First-principles data

rutile tin dioxide, In_Sn-Nb_Sn complex, charge +1, spin 1/2, about Cs symmetry, nucleus: Sn with 6 O at 2.05 to 2.08 Å, 4.77 Å from the atom with the most spin, mean of 2 alike | DD-PBE0 on HSE06 geometries | net spin within the atom's Voronoi cell: 0.000 electrons
vapor-phase ligand metathesis of TaH2Br3 with SiH4 giving TaH3Br2 and SiH3Br | transition-state theory with Eckart tunneling on CCSD(T)//ωB97X-D3(BJ) (remark: not checked against measurements; its basis overbinds saddles with such heavy atoms, so the barrier is probably too low) | log10 k_HPL at 100 °C (k in cm³/molecule/s): -24.5 | log10 k_HPL at 200 °C (k in cm³/molecule/s): -22.1 | log10 k_HPL at 300 °C (k in cm³/molecule/s): -20.6 | log10 k_HPL at 400 °C (k in cm³/molecule/s): -19.4
wurtzite-structure ZnO with 25% of its cation sites occupied by Ca, (0001) epitaxial film, biaxial strain of -1%, alloy modelled by one Zn36Ca12O48 SQS, spatially uniform P reversal passing through hexagonal BN-like layers | LDA (remark: the same calculation in r2SCAN+rVV10 missed its lab check; real films switch at far lower fields) | intrinsic E_c from the steepest slope of the path (forward): 47.7 MV/cm | theoretical intrinsic coercivity from the steepest slope of the polarization-reversal path, backward: 47.0 MV/cm
ordered Ga0.75Al0.25P (P-43m), Si_i, alloy with an ordered atomic arrangement | r2SCAN | Q_Bader(Si), q = +2: 0.82 e
gas-phase insertion SiH(N(CH3)2)3 + SiF2 → CH3N(CH3)Si(N(CH3)2)(SiHF2)N(CH3)CH3 | ωB97X-D3(BJ) | Δ_rS(298 K, 1 bar): -160.8 J/(mol K) | ZPE correction to ΔH_rxn: 6.7 kJ/mol
amorphous In-Ga-O with In:Ga = 2:1, In atom (neighbours O at 2.08, 2.10, 2.20 and 2.25 Å; H at 1.79 Å; nearest metal In at 3.17 Å; 1.79 Å from the defect) at interstitial H (charge -1; as H on metal; nearest metals In at 1.8 Å, In at 2.3 Å, Ga at 2.5 Å, In at 3.2 Å and Ga at 3.5 Å) | HSE06 on r2SCAN geometries (remark: such values missed their lab check, which had only other elements; a learned potential made the glass; usually not the lowest form at this charge) | QCC C_Q for In-115: 236 MHz | quadrupolar asymmetry parameter η_Q: 0.61
zinc-blende aluminum arsenide, O_As, charge +1, C3v symmetry, local vibrational mode: the 5th highest of 5, 2-fold degenerate, in a phonon gap | r2SCAN (remark: its lab check passed, but had no case like this; the structure may be metastable in r2SCAN) | mode frequency (harmonic): 245 cm^-1 | harmonic wavenumber after ¹⁶O → ¹⁸O isotopic substitution of the defect's oxygen: 243 cm^-1
the reaction Al(N(CH3)2)(Me-amd)* → Al(N(CH3)2)* + Me-amd* on Al/Cu-terminated θ-CuAl2(101), Me-amd: N,N'-dimethylacetamidinate | harmonic transition-state theory on RPBE//rev-vdW-DF2 (remark: the saddle has no imaginary mode on a rigid slab) | lg(k_fwd/s⁻¹) at 200 °C: -3.5 | lg(k_fwd/s⁻¹) at 300 °C: -1.0 | lg(k_fwd/s⁻¹) at 400 °C: 0.7 | log10 k_b (s⁻¹ per site, unit coverages) at 300 °C: 6.0
ordered Ga0.875Al0.125As (F-43m), Cd_Al, alloy with an ordered atomic arrangement | r2SCAN | Q_Bader(Cd), q = -1: 0.51 e
initially adsorbate-free monoclinic WO3(001) after uptake of 3.7 HCl per nm², 1.08 nm^2 surface supercell | r2SCAN+rVV10 | energy of the highest occupied electronic state in the slab's upper half, with the vacuum level at zero: -8.27 eV | vacuum-referenced CBM projected on the upper half of the slab: -6.61 eV
wurtzite zinc oxide, Pd_Zn, ground-state structure at each charge state q | HSEsol (remark: not checked against measurements) | (+/0) defect level above the top of the valence band: 1.15 eV | shift per unit pressure of the (+1/0) defect level measured from the valence band edge, E_T − E_V: -11 meV/GPa | rate of change with pressure of E_C − E_T for the (+1/0) level: 25 meV/GPa
β-Si3N4(0001) with 6.0 NH2 and 6.0 NH per nm², C atom (in a molecule with no bond to the surface; bonded to 3 H and C) of intact adsorbed Si(nPr)(OMe)3, coverage 0.67 per nm² | HSE06 ΔSCF on r2SCAN+rVV10 geometries (remark: its lab check passed, but had no case like this) | C 1s BE (vs. E_vac of the adsorbate-free surface, one-point calibration to experiment): 289.38 eV
rutile germanium dioxide, Hg_Ge, charge +1, spin 1/2, about D2h symmetry, nucleus: O with 3 Ge at 1.86 to 1.89 Å, 4.38 Å from the atom with the most spin, mean of 2 alike | PBEsol on HSE06 geometries | isotropic part of the ¹⁷O hyperfine tensor: -15.0 MHz | anisotropic ¹⁷O hyperfine coupling constant b (A∥ = a + 2b): -7.32 MHz | ¹⁷O C_Q: 7.94 MHz | net spin within the atom's Voronoi cell: 0.042 electrons
clean (110) face of InSb, reaction Al(CH3)3(g) → Al(CH3)2* + CH3* (dissociative adsorption; Al(CH3)2 goes to the Sb atom and CH3 to the In atom) at two bonded surface atoms (bare In and bare Sb), periodic surface cell, 1.80 nm² | r2SCAN+rVV10 | d(Al-Sb) of the new bond, product: 2.63 Å | d(C-In) of the new bond, product: 2.18 Å
β-gallium oxide, Sn_Ga-Zn_Ga complex, charge +1, spin 1/2, on the Ga site with 4 O at a mean 1.84 Å and the Ga site with 6 O at a mean 2.00 Å, about Cs symmetry, nucleus: Ga with 4 O at 1.83 to 1.87 Å, 4.44 Å from the atom with the most spin, mean of 2 alike | r2SCAN on HSE06 geometries | ⁶⁹Ga nuclear quadrupole coupling eQV_zz/h: -14.5 MHz | net spin within the atom's Voronoi cell: 0.000 electrons
the reaction SiH3N(CH3)2* → N(CH3)2* + SiH3* on Ru/Si-terminated CsCl-type RuSi(110) precovered with 12.3 O per nm², 0.97 nm² cell | RPBE//rev-vdW-DF2 (remark: the surface itself rearranges; the layer rearranges into a lower form than its reference; an adsorbed state may be short-lived; it may split as it lands; counts from the reactant's rearranged layer; the top may be too high, as its layer is in a higher form than the reactant's; the search may have missed a lower arrangement of the layer; may include a further rebuilding of the surface; the reactant is unbound in this method, so this means little) | E_TS − E_IS, with the adsorbed reactant as initial state: 2.68 eV